Simulation summary

Q: What does HSE06 hybrid DFT give for interstitial Ca in diamond cubic Si [Fd-3m] (in its lowest form at each charge)?
A: The relaxation volume (charge +2, Fermi level at the valence band top) is 24.0 Å³, the relaxation volume (charge +2, Fermi level at the conduction band bottom) is 18.3 Å³, the slope of the formation energy with tensile biaxial strain in the (001) plane (charge +2, Fermi level at the valence band top) is -185 meV/% and the slope of the formation energy with tensile strain under uniaxial stress along [110] (charge +2, Fermi level at the valence band top) is -86 meV/%.

Task: estimate the r2SCAN+rVV10 result for a Cl atom (bonded to Mo, and to Ta of the surface; one of 2 alike) of intact adsorbed MoO2Cl2 on distorted form of the adsorbate-free c-TaN(100) surface (surface concentration Γ = 0.65 nm⁻²) (remark: the thin slab distorts; the surface is metastable, as it has a lower form).
Answer: bond length Cl-Mo 2.58 Å, bond length Cl-Ta (to the surface) 2.51 Å and height above the adsorbate-free surface's top heavy atom 1.8 Å

Task: estimate the r2SCAN-D4//PBE0-D3(BJ) result for the gas-phase reaction Mg(dmap)2 + H2O → Mg(OH)(dmap) + Hdmap (dmap: 1-dimethylamino-2-propoxo) (remark: not checked against measurements).
Answer: reaction enthalpy at 298 K 70.5 kJ/mol

Q: What does r2SCAN + T-matrix and Boltzmann transport give for Ge on Al's site in alpha-Al2O3 [R-3c] (charge -1, no free-carrier scattering, 1e20 defects/cm³) (remark: this method missed its lab check on dopants that give free carriers)?
A: The mean phonon-defect scattering rate from the mass change alone (2 THz) is 0.24 ns⁻¹, the mean phonon-defect scattering rate from the mass change alone (3 THz) is 1.6 ns⁻¹, the mean phonon-defect scattering rate from the mass change alone (4 THz) is 8.0 ns⁻¹, the mean phonon-defect scattering rate from the mass change alone (6 THz) is 140 ns⁻¹, the mean phonon-defect scattering rate from the mass change alone (8 THz) is 87 ns⁻¹ and the mean phonon-defect scattering rate from the mass change alone (12 THz) is 39 ns⁻¹.

Task: estimate the HSE06 hybrid DFT result for interstitial Ar in beta-Ga2O3 [C2/m] (remark: the carriers may be the host's own; a lower state may be missing; the guest may have taken a host atom's site; the host's gap may be too narrow; this method missed its lab check).
Answer: transition level above valence band (+2/0) 2.19 eV and transition level below conduction band (+2/0) 2.04 eV

Q: What does HISS give for amorphous oxide of indium, gallium and zinc, metal atomic ratio 4:2:3 (remark: a learned potential made the glass; larger cells give narrower gaps)?
A: The calculated gap with tail states is 3.14 eV.

Q: What does r2SCAN-D4//ωB97X-D3(BJ) give for the gas-phase dissociation n-C3F7I → CF2ICF2 + CF3 (parent molecule: heptafluoro-1-iodopropane) (remark: not checked against measurements)?
A: The bond dissociation energy at 0 K is 3.46 eV.

Task: estimate the transition-state theory on optB88-vdW//r2SCAN+rVV10 (no better than guessing on published processes) result for the initial uptake of tetrakis(dimethylamido)hafnium after the inhibitor pivalic acid (100 Pa; a full layer wherever it stays) on Cu(111) (clean) vs. a-SiO<sub>2</sub> (4.1 OH nm⁻²) (precursor partial pressure 10 Pa) (remark: r2SCAN+rVV10 missed its lab check on sticking probabilities; first steps on ideal surfaces, not a film's selectivity; one patch of a glass that a learned potential made; the slab has a lower form; this approach missed its lab check on selectivity; uptake on Cu(111) is rough; uptake on SiO2 may be too high).
Answer: log10 of the uptake rate on Cu(111) over that on SiO2 (250 °C) -12.0

Q: What does PBEsol ΔSCF on r2SCAN+rVV10 geometries give for a Cl atom (bonded to Al and 2 Ru of the surface) of reacted SiH2Cl2 (split into ClSi (on Ru), 2 × H (on Ru) and Cl (on Al and Ru)) on clean RuAl(110) (surface concentration Γ = 1.00 nm⁻²) (remark: its lab check passed, but had no case like this; other products may be lower)?
A: The core-level Cl 2p3/2 binding energy (from the Fermi level, calibrated to one measured line) is 198.97 eV.

Q: What does DD-r2SCAN give for a Ga monovacancy in gallium monophosphide (GaP) (most stable geometry for each charge state) (remark: not checked against measurements)?
A: The lowest principal value of the elastic dipole (positive if it expands the crystal) (charge -2, Fermi level at the valence band top) is -9.8 eV, the middle principal value of the elastic dipole (positive if it expands the crystal) (charge -2, Fermi level at the valence band top) is -3.5 eV and the highest principal value of the elastic dipole (positive if it expands the crystal) (charge -2, Fermi level at the valence band top) is -3.5 eV.

Task: estimate the HSE06 on r2SCAN geometries result for an O vacancy (charge +1; the missing O was bonded to 3 Ga; nearest metals Ga at 1.7 Å, Ga at 1.8 Å, Ga at 1.9 Å, Zn at 3.5 Å and Zn at 3.5 Å) in non-crystalline In–Ga–Zn oxide with [In]:[Ga]:[Zn] = 1:3:2 (remark: not checked against measurements; a learned potential made the glass; this form is never the stable one in HSE06).
Answer: standard deviation of the whole ESR pattern from In, Ga and H hyperfine splittings 48.1 mT, standard deviation of the whole ESR pattern from In, Ga and H hyperfine splittings (without the nucleus that adds most) 24.4 mT and participation ratio of the spin (as a share of a cell of about 170 atoms) 0.045

Task: estimate the DFT-LDA result for Er-substituted m-phase HfO<sub>2</sub> (P21/c) with an Er cation fraction of 6.25% and a compensating O-vacancy fraction of 1.56% (0% biaxial strain relative to the polar phase's (001) plane, lowest-energy orientation for this phase, one Hf<sub>30</sub>Er<sub>2</sub>O<sub>63</sub> SQS cell) (remark: not checked against measurements).
Answer: shortest edge of the pseudocubic cell 4.991 Å, middle edge of the pseudocubic cell 5.193 Å and longest edge of the pseudocubic cell 5.233 Å

Task: estimate the r2SCAN meta-GGA result for vacancy-assisted Al migration in iridium(IV) oxide (IrO<sub>2</sub>) [P4<sub>2</sub>/mnm] (Ir-substitutional, in a pair with V_Ir, rich limits at Δμ<sub>i</sub> = 0 or zero vacancy formation energy, whichever is reached first, without other compounds) (remark: this method missed its lab check; diffusion in real samples may be far faster).
Answer: activation energy of diffusion with equilibrium vacancies (Ir-rich) 8.70 eV and activation energy of diffusion with equilibrium vacancies (O-rich) 5.84 eV

Q: What does LDA on r2SCAN+rVV10 geometries give for an Si_Hf–V_O pair at the 180° domain wall lying in the (010) plane of the polar o-phase (Pca2₁) of Hf<sub>0.5</sub>Zr<sub>0.5</sub>O<sub>2</sub> (with the tetragonal pattern reversed and the polar layers in register, which is locally Pbca, cations ordered in planes that alternate along c, charge 0, defect at (0, 0, 0) and (0.25, -0.25, -0.25) of the non-polar parent's cell, 3-fold O site, one defect per 53 Å² of wall) (remark: not checked against measurements; the defect partly reverses its neighbours)?
A: The binding energy to the wall (positive if they attract) is -0.022 eV and the size of its energy difference between the two domains is 0.021 eV.

Q: What does vdW-DF2 give for the MoOCl<sub>4</sub> adsorption complex on clean Ru(0001) (coverage 0.99 per nm², reacted: split into MoOCl (on Ru) and 3 × Cl (on Ru), 3 Mo-Cl bonds opened)?
A: The shortest bond from adsorbate Mo to surface Ru is 2.37 Å.

Q: What does r2SCAN+rVV10 give for the reaction HfCp2Me2 → Hf(C5H5)2Me* + Me* (HfCp2Me2 = bis(cyclopentadienyl)dimethylhafnium) at a full inhibitor layer of acetic acid (bound by AcOH → C2H3O2* + ½ H2; 7.4 per nm²), less one molecule per cell, on W (110), bare (1.48 nm² supercell) (remark: not checked against measurements; from a constrained structure, not a true saddle; the inhibitors move aside, over an unknown barrier)?
A: The transition-state energy (relative to the separated reactants) is 4.85 eV, the activation barrier (from the adsorbed state) is 5.34 eV and the shift of the transition-state energy by the inhibitor (inhibited less uninhibited surface, each at its best site) is 7.25 eV.

Task: estimate the HSE06 on r2SCAN geometries result for an In atom (bonded to 4 O; to 5 O without the defect; 2.50 Å from the defect) at an O vacancy (charge +2; the missing O was bonded to 2 In and 1 Ga; nearest metals In at 2.1 Å, In at 2.5 Å, Ga at 2.6 Å, Ga at 3.2 Å and Zn at 3.6 Å) in low-density amorphous structure of InGaZnO<sub>4</sub> at 5.53 grams per cubic centimetre (remark: such values missed their lab check, which had only other elements; a learned potential made the glass; includes a lasting rearrangement of the glass).
Answer: quadrupole coupling C_Q of ¹¹⁵In 329 MHz

Task: estimate the GGA-PBEsol result for a substitutional Cd atom in columbium (Nb) (remark: this method makes the host too soft in shear; this method missed its lab check).
Answer: slope of the formation energy with tensile biaxial strain in the (110) plane -9 meV/% and slope of the formation energy with tensile strain under uniaxial stress along [100] -6 meV/%

Q: What does ωB97M-V/C-PCM//B3LYP-D4 give for the aqueous etch step in which H2O cleaves the Ge-Ge bond of Ge(GeH<sub>3</sub>)(OH)<sub>2</sub>-GeH<sub>3</sub> (cluster model of Ge) with assistance from H<sub>3</sub>PO<sub>4</sub> (microsolvated by 3 additional H2O, c(etchant) = 1 mol/L, direct path without an adduct) (remark: this method missed its lab check; ωB97M-V's barriers for Ge and SiGe are far above those from measured etch rates)?
A: The Gibbs energy barrier at 25 °C (largest rise from the reactants or any minimum reached first) is 152.0 kJ/mol and the log10 of the Eyring rate per bond in s⁻¹ (25 °C, 1 mol/L of etchant) is -13.8.

Task: estimate the r2SCAN meta-GGA result for the Nb-N pair (Nb<sub>Hf</sub>–N<sub>i</sub>) in monoclinic hafnium(IV) oxide [P2<sub>1</sub>/c] (charge 0, at a 3-fold site of O, C1 symmetry, local vibrational mode: the only one, mainly a stretch of O-N) (remark: its lab check passed, but had no case like this; the structure may be metastable in r2SCAN).
Answer: isotope shift of the harmonic wavenumber (¹⁵N in place of ¹⁴N at the defect's N) -17.3 cm-1 and isotope shift of the harmonic wavenumber (¹⁸O in place of ¹⁶O at an O 1.47 Å from the defect's N) -19.9 cm-1

Q: What does r2SCAN-D4//ωB97X-D3(BJ) give for Cl atom loss from gaseous TeO<sub>2</sub>Cl<sub>2</sub> to form TeO<sub>2</sub>Cl (remark: not checked against measurements)?
A: The bond dissociation energy at 0 K is 2.22 eV.

Task: estimate the DLPNO-CCSD(T)/CBS//B3LYP-D4 plus ωB97M-V/SMD solvation result for the aqueous cleavage of the Si-C bond of Si(OH)2F-CH3 (a cluster model of a low-k organosilicate) by HF (3 further explicit waters, etchant at 1 mol/L, associative path) (remark: this method missed its lab check).
Answer: Gibbs energy of the reactant complex relative to the separated reactants (25 °C) 25.5 kJ/mol, Gibbs energy of the first transition state relative to the separated reactants (Si-F forms and H transfer, 25 °C) 59.3 kJ/mol, Gibbs energy of the intermediate relative to the separated reactants (adduct, 25 °C) 47.8 kJ/mol, Gibbs energy of the second transition state relative to the separated reactants (Si-C breaks and 2 H transfers, 25 °C) 159.6 kJ/mol and Gibbs energy of the product complex relative to the separated reactants (25 °C) -94.8 kJ/mol

Q: What does r2SCAN+rVV10 give for the reaction I* + H* → HI(g) (recombinative desorption) at the two atoms of one dimer (Ge-I and Ge-H) on otherwise hydrogen-covered silicon (001)-(2×1) surface (2.36 nm² surface cell) (remark: not checked against measurements; a structure isn't fully relaxed)?
A: The reaction energy (to the adsorbed products, before desorption) is 2.34 eV and the desorption energy of the gaseous product is 0.19 eV.

Task: estimate the r2SCAN+rVV10 result for polar orthorhombic HfO<sub>2</sub> doped with 6.25% Al (cation-site basis) with both compensating (1.56%) and uncompensated (3.12%) vacancies on the O sites (zero external stress, random alloy modelled by one Hf<sub>30</sub>Al<sub>2</sub>O<sub>61</sub> SQS).
Answer: volume per cation site 32.56 Å³ and mean polar displacement of the anions from their fluorite sites 0.260 Å